We ran HSE on InGa2BAs4 (Pm) (+3.6% isotropic strain within the (001) plane) (remark: doubtful: the step to a band edge, which was taken from another method's bands, may not hold here) and found that its calculated electronic band gap is 0.3 eV.

We ran GGA-PBEsol on Co3PtPd8Ni4 intermetallic (R3m) (8 GPa) and found that its atomic volume is 13 A^3/atom.

When cadmium bismuth oxide (Cd2Bi2O7) (Fd-3m) is calculated with GGA-PBE, the theoretical density is 7.864 g cm⁻³, the average nearest-neighbor distance ⟨d_NN⟩ is 2.179 Å, the lattice constant a is 10.84 Å and the mean bond length between the Bi site and its 6 nearest neighbours is 2.116 Å.

We ran GGA-PBEsol on MoAg6 (Fm-3m) and found that its spin polarization P close to the Fermi level is -6.63 %.